Simulation summary

When the reaction Ga* + 3 Hacac(g) → Ga vacancy holding 3 H + Ga(acac)3(g) at a top Ga atom (originally bonded to 3 O) on bare β-Ga2O3(010) (1.37 nm² cell) is calculated with RPBE//r2SCAN+rVV10 (remark: r2SCAN+rVV10 missed its lab check on which materials etch; the surface is metastable, as it has a lower form), the overall reaction energy per removed atom is -3.03 eV.
We ran LDA on R-stacked bilayer BN switching from Ab Bc to Ab Ca stacking by interlayer sliding (under a normal load of 0.5 GPa, stacking sequence read from the bottom, uppercase = anion) (remark: the same calculation in r2SCAN+rVV10 missed its lab check) and found that its width of a shear domain wall in the Frenkel–Kontorova model is 6.03 nm.
We ran optB88-vdW//rev-vdW-DF2 on CH3C(CH2)N* + O* → CH3C(CH)N* + OH* on Mo(110) (remark: the same calculation in rev-vdW-DF2 missed its lab check) and found that its E_a relative to separately adsorbed reactants is 1.31 eV.
When La–Ge co-doped polar o-phase Hf0.5Zr0.5O2 (Pca2_1) with La on 12.5% and Ge on 6.25% of cation sites, compensated by vacancies on 3.12% of O sites (stress-free, Hf13Zr13La4Ge2O62 SQS supercell, one configuration) is calculated with r2SCAN+rVV10, the effective coordination number of germanium is 4.4, the mean Ge bond length is 1.820 angstrom, the effective coordination number of oxygen is 3.0 and the mean O bond length is 2.104 angstrom.
When an O atom (bonded to 1 In and 3 Zn; 2.74 Å from the defect) at an O vacancy (charge +2; the missing O was bonded to 2 In and 2 Zn; nearest metals Zn at 2.5 Å, Zn at 2.5 Å, In at 2.5 Å, In at 3.0 Å and Zn at 3.1 Å) in a-In–Ga–Zn–O with cation ratio In:Ga:Zn = 2:1:3 is calculated with r2SCAN (remark: not checked against measurements; a learned potential made the glass; without the cell's charged background, about 0.2 eV higher per unit of positive charge; with the core hole its sign may differ), the O 1s binding energy shift in the initial-state approximation, relative to the O mean in the pristine film is 0.06 eV and the initial-state ΔBE(O 1s) vs. the same atom without the defect is 0.51 eV.
We ran PBEsol on vacancy-compensated Gd-doped Pca2₁ Hf0.5Zr0.5O2, Gd on 12.5% of cation sites and vacancies on 3.12% of O sites (stress-free, Hf14Zr14Gd4O62 SQS supercell, one configuration) (remark: not checked against measurements) and found that its a is 5.257 angstrom, its cell length b is 5.080 angstrom and its unit-cell parameter c is 5.128 angstrom.
We ran HSE06 ΔSCF on r2SCAN geometries on an O atom (of a hydroxyl; neighbours Zn at 1.94 Å (which has 4 O), Ga at 1.94 Å (5 O); H at 0.994 Å; 0.99 Å from the defect) at interstitial H (charge -1; as a hydroxyl; nearest metals Zn at 2.4 Å, Ga at 2.5 Å, Ga at 2.7 Å, Zn at 2.9 Å and Zn at 2.9 Å) in a-InGaZnO4 (remark: a learned potential made the glass; it may ionize in a larger cell; metals trap two of the electrons, and in HSE06 such forms are almost never as stable as charge +1; without the cell's charged background, about 0.2 eV higher per unit of positive charge) and found that its ΔE_B(O 1s) with respect to the pristine-film O average is 1.00 eV.
We ran LAK on r2SCAN geometries on an H atom (of a hydroxyl; nearest O at 0.968 and 2.78 Å; its O has In at 2.25 Å (which has 6 O), In at 2.37 Å (6 O)) at interstitial H (charge -1; as a hydroxyl; nearest metals In at 2.7 Å, In at 2.7 Å, In at 3.0 Å, In at 3.3 Å and In at 3.5 Å) in a-In–Ga–Zn–O with cation ratio In:Ga:Zn = 3:1:1 (remark: such values missed their lab check, which had only other elements; a learned potential made the glass; it may ionize in a larger cell; metals trap two of the electrons, and in HSE06 such forms are almost never as stable as charge +1) and found that its C_Q (e²qQ/h) of ²H is 0.302 MHz and its EFG asymmetry parameter η is 0.08.
When an In atom (neighbours O at 2.06, 2.11, 2.14, 2.23, 2.29 and 2.40 Å; nearest metal Ga at 2.99 Å; 5.51 Å from the defect) at an O vacancy (charge +1; the missing O was bonded to 2 In and 1 Ga; nearest metals In at 2.0 Å, Ga at 3.1 Å, In at 3.1 Å, Ga at 3.2 Å and Ga at 3.2 Å) in amorphous ternary oxide containing indium and gallium in a mole ratio of 1 to 1 is calculated with LAK on r2SCAN geometries (remark: not checked against measurements; a learned potential made the glass; the isotropic part lacks core polarization; this form is never the stable one in HSE06), the a_iso(¹¹⁵In) is 41.4 MHz, the ¹¹⁵In hyperfine coupling tensor principal component (smallest in magnitude) is 39.6 MHz, the ¹¹⁵In hyperfine coupling tensor principal component (intermediate in magnitude) is 40.0 MHz and the principal hyperfine parameter A_ii of ¹¹⁵In (largest in magnitude) is 44.5 MHz.
When a C atom (bonded to 3 H and Si; one of 3 alike) of intact adsorbed SiMe3(NMe2) on bare (110) face of GaAs (surface concentration Γ = 0.74 nm⁻²) is calculated with HSE06 ΔSCF on r2SCAN+rVV10 geometries (remark: not checked against measurements), the C 1s core-level shift (CLS) from the C site with 3 H and one Si as nearest neighbors in an isolated DMATMS molecule is -0.14 eV.
We ran ωB97M-V/SMD//B3LYP-D4 with no outer waters and a literature proton hydration energy on the aqueous equilibrium [MoO2(C6H7O7)(OH)] ⇌ [MoO2(C6H6O7)(OH)]⁻ + H⁺ (ligand, in any protonation state: citrate) (remark: this method missed its lab check; the method's mean absolute error on like measurements is 4.1 log units) and found that its acid ionization constant (pK_a) at 25 °C is -4.3 and its standard reaction free energy ΔG° at 25 °C is -24.3 kJ/mol.
When the gas-phase oxidative addition Ru(tmm)(CO)2 + HI → RuH(tmm)I(CO)2 (tmm: trimethylenemethane) is calculated with transition-state theory with Eckart tunneling on ωB97M-V//ωB97X-D3(BJ) (remark: this method missed its lab check on rates; in ωB97M-V at 300 °C it's limited by the product's own Gibbs energy, so only an upper bound; a species has a lower, rearranged form; needs a change of spin, so may be far slower; overstated, as the saddle lies below the reactants; may be far slower at low pressure; a species is a high-lying triplet, not what would really form), the log10 of the singlet-channel reaction efficiency k/k_coll at 100 °C in the high-pressure limit is -7.6, the log10 of the singlet-channel reaction efficiency k/k_coll at 200 °C in the high-pressure limit is -6.5, the log10 of the singlet-channel reaction efficiency k/k_coll at 300 °C in the high-pressure limit is -5.7 and the log10 of the singlet-channel reaction efficiency k/k_coll at 400 °C in the high-pressure limit is -5.2.
When atomic O adsorbed on α-cristobalite SiO2(101) with 4.9 Si-H per nm² (at an adsorbate coverage of 0.61 per square nanometre) is calculated with RPBE-D3//r2SCAN+rVV10 (remark: not checked against measurements; at best metastable, as a reacted form is lower in r2SCAN+rVV10; a bond of the surface opens), the electronic adsorption energy ΔE_ads, exothermic negative is -1.30 eV and the ΔE_ads relative to ½ O2(g) is 1.59 eV.
We ran r2SCAN+rVV10//rev-vdW-DF2 on CH2NC(CH3)NC(a) → CHNC(CH3)NC(a) + H(a) on the Co(0001) facet (remark: the same calculation in rev-vdW-DF2 missed its lab check; its magnetic state may differ from rev-vdW-DF2's) and found that its activation energy (E_a) relative to the adsorbed reactant state is 0.54 eV.
When AlN in the NaCl (B1) structure containing 25% calcium and 25% titanium on the metal sites (stress-free, Al24Ca12Ti12N48 SQS supercell, one configuration) is calculated with r2SCAN+rVV10, the mean net Bader charge of Al is 2.50 e, the mean net Bader charge of Ti is 2.06 e, the mean net Bader charge of Ca is 1.40 e and the mean net Bader charge of N is -2.12 e.
We ran rev-vdW-DF2 on SiBr3(ads) on HfSi(210) (Si-term., b < c < a) and found that its shortest adsorbate-to-substrate Si–Hf bond distance is 2.62 angstrom, its shortest adsorbate-to-substrate Br–Hf bond distance is 2.75 angstrom and its largest Br-Si bond length inside the adsorbate is 2.50 angstrom.
When the reaction OH* + EtOH → OEt* + H2O (EtOH = ethanol) on amorphous Ta2O5 with 4.7 OH per nm² (1.27 nm² cell) is calculated with r2SCAN+rVV10 (remark: one patch of a glass that a learned potential made; the slab has a lower form), the d_TS(H–O) of the bond formed in the reaction is 1.24 angstrom, the d_TS(Ta–O) of the bond formed in the reaction is 2.06 angstrom, the O–H separation at the saddle point for the bond that breaks is 1.18 angstrom, the Ta–O separation at the saddle point for the bond that breaks is 2.13 angstrom, the TS imaginary frequency (lower bound) is 1008 cm⁻¹ and the zero-point energy difference between the transition state and the separated reactants is -0.04 eV.
When 4H-SiC (P63mc) with N on 1.56% of the C sites (7.6×10²⁰ cm⁻³) (periodic array of neutral dopants, site beside 4 Si (quasi-cubic), at the undoped r2SCAN lattice, site symmetry 3m, no spin-orbit coupling) is calculated with TASK on r2SCAN geometries (remark: the same calculation in HSE06 missed its lab check; another form is close in energy, and other methods may prefer it), the calculated electron-induced band gap change in the pristine host (jellium model, equal carrier density) is -0.020 eV, the optical effective mass for the same electron doping modelled by a uniform neutralising background instead of dopants is 0.407 m_0 and the unscreened ħω_p (undoped host, same electron count, jellium background) is 1.60 eV.
We ran r2SCAN ΔSCF on interstitial F in CaF2 (space group Fm-3m) (charge -1, atom: F with 8 F at 2.50 to 2.51 Å and 6 Ca at 2.59 Å, part of the defect) (remark: such values missed their lab check, which had only other elements) and found that its F 1s XPS chemical shift relative to the defect-free host is -2.23 eV, its initial-state contribution to the F 1s core-level shift relative to the perfect crystal is -2.09 eV and its final-state contribution to the F 1s core-level shift relative to the perfect crystal is -0.14 eV.
We ran ωB97M-V without VV10//ωB97X-D3(BJ) on gaseous RuCl(NH2) (name: amidochlororuthenium) (remark: not checked against measurements) and found that its mean electronic polarisability at zero frequency is 9.72 Å^3.
We ran LDA on monoclinic (P21/c) HfO2 with Ba on 3.12% of the cation sites and compensating vacancies on 1.56% of the O sites (stress-free, one quasi-random Hf31BaO63 cell) (remark: not checked against measurements) and found that its calculated bandgap (counting any defect levels) is 3.9 eV.
We ran HSE06 on oxygen vacancy in 1:1:2 amorphous In-Ga-Zn oxide (In:Ga:Zn cation ratio) (simulation cell of 162 atoms, sample ID 3, Fermi level at the conduction band bottom, energies vs. ½O2) (remark: a learned potential made the glass; not checked against measurements) and found that its formation energy at the most stable site in charge state +2 is 1.97 eV and its formation energy at the most stable site in charge state 0 is 2.45 eV.
When gaseous Pt(CO)3(PH3) (name: tricarbonyl(phosphine)platinum) is calculated with binary-encounter-Bethe (BEB) theory on Hartree-Fock orbitals with an ωB97M-V threshold (remark: not checked against measurements; Hartree-Fock's electronic state may differ from DFT's), the k_iz (Maxwellian, T_e = 2 eV) is 5.4e-16 m³/s, the k_iz (Maxwellian, T_e = 3 eV) is 3.7e-15 m³/s, the k_iz (Maxwellian, T_e = 5 eV) is 2.2e-14 m³/s and the k_iz (Maxwellian, T_e = 10 eV) is 1.1e-13 m³/s.
We ran transition-state theory on ωB97M-V//r2SCAN+rVV10 on the reaction O-H* + Hf(NMe2)4 → O-Hf(NMe2)3* + HNMe2 (Hf(NMe2)4 = tetrakis(dimethylamido)hafnium) at a full inhibitor layer of 3-hexyne (bound by hexyne + H* → C6H11*; 2.5 per nm²) on amorphous HfO2 with 6.7 OH per nm² (1.19 nm² cell, gas at 10 Pa) (remark: not checked against measurements; a surface atom is drawn up, over an unknown barrier; an unconfirmed saddle; one patch of a glass that a learned potential made; the top may be a constrained point on the way into the layer; with estimated vibrations) and found that its log10 of the surface reaction rate constant relative to the adsorbed state, k in s⁻¹, T = 250 °C is -4.7.
We ran ωB97M-V/SMD//B3LYP-D4 on the aqueous cleavage of the Si-N bond of Si(NH2)2-NH in the ring Si(NH2)2NH(SiH2NH) (a cluster model of silicon nitride) by F⁻ (extra explicit waters: 3, etchant: 1 M, mechanism: associative) (remark: this method missed its lab check) and found that its electronic energy ΔE of the product complex referenced to the free reactants is -143.6 kJ/mol.
When MoO2Cl2 adsorbed on a full inhibitor layer of dichlorodimethylsilane (bound by SiMe2Cl2 + H* → SiC2H6Cl* + HCl; 2.6 per nm²) on amorphous Si3N4 surface with 4.3 NH2 nm⁻² and 4.3 NH nm⁻² (A = 1.16 nm², P = 10 Pa) is calculated with transition-state theory on rev-vdW-DF2//r2SCAN+rVV10 (remark: not checked against measurements; one patch of a glass that a learned potential made; the slab has a lower form; with estimated vibrations), the log10 of the equilibrium fractional coverage by the intact molecule at 400 °C, ignoring reactions is -10.6.
When a free-standing (111) film of 5 cation layers cut from polar orthorhombic (Pca21) Hf0.5Zr0.5O2 (polar axis c, Hf and Zr in alternate planes, with 4 × (O added as a peroxide) on each face per 45 Å² cell) is calculated with one-shot HSE06 on r2SCAN+rVV10 orbitals and geometries (remark: not checked against measurements; the k-mesh can miss a band edge), the depth of the bulk conduction band minimum below the vacuum level of the positive polar face is 2.44 eV and the E_ea relative to the bulk conduction-band edge (negatively polarised face) is 3.55 eV.
When the gas-phase reaction Al(CH3CH(CH2)CH3)2(CH3) → Al(CH3CH(CH2)CH3)(CH3)2 + CH3CHCH2 is calculated with RPBE//PBE0-D3(BJ) (remark: the same calculation in ωB97M-V missed its lab check on main-group barriers), the single-step activation enthalpy at 298 K is 134.5 kJ/mol.
We ran r2SCAN on BaCu (space group P63/mmc) (r2SCAN structure) (remark: without dispersion, so weakly bound layers or chains may lie too far apart) and found that its a-axis ρ₀λ figure of merit in the constant-mean-free-path approximation is 31.3 ×10⁻¹⁶ Ω m², its ρ₀λ product along c (constant mean free path approximation) is 33.3 ×10⁻¹⁶ Ω m² and its resistivity scaling figure of merit ρλ (constant-λ approximation, from orientation-averaged σ) is 32.0 ×10⁻¹⁶ Ω m².
When the (111) surface plane of CeO2 (space group Fm-3m, no. 225) (fluorite-type structure, 15.7 Å slab, relaxed in the 1×1 cell, cut between atomic planes 1.57 Å apart, with O outermost on both sides, for the outermost O atom) is calculated with r2SCAN, the outward displacement from the ideal bulk position is -0.05 angstrom, the in-plane displacement from the bulk position is 0.00 angstrom, the QTAIM atomic charge is -1.19 e and the minimum O-Ce distance is 2.346 angstrom.
When wurtzite AlN containing 33.3 at.% scandium relative to total cations ((0001) epitaxial film, 0% biaxial strain, alloy modeled by one Al32Sc16N48 SQS) is calculated with r2SCAN (remark: the same calculation in r2SCAN+rVV10 missed its lab check), the electromechanical coupling coefficient k_t² is 19.4 %.
We ran r2SCAN on O interstitial near the amorphous HfO2/amorphous SiO2 interface (1.8 Å into the amorphous HfO2 from interface 2, bonded to 4 Hf at charge +2, bonded to 2 Hf + 1 Si at charge -2, Fermi level at the VBM of amorphous HfO2, against O2 molecules) (remark: one site in one model; includes a wider rearrangement of the stack; the defect moves or rebonds away from this site; not converged with the cell's size; not checked against measurements) and found that its E_form(q = +2) is -0.43 eV, its E_form(q = +1) is 0.26 eV, its E_form(q = 0) is 0.53 eV and its E_form(q = -1) is 1.64 eV.